Computed values

Zr₃PdPt₂InAl₂ (Amm2) by DFT (r2SCAN) -> density of states at the Fermi level with spin-orbit coupling 0.26 per eV per atom
La2RhSi2 (C2/m) by DFT (r2SCAN) -> reflectivity for light of wavelength 450 nm 45 %, reflectivity for light of wavelength 550 nm 44 %, reflectivity for light of wavelength 633 nm 50 %, reflectivity for light of wavelength 650 nm 50 %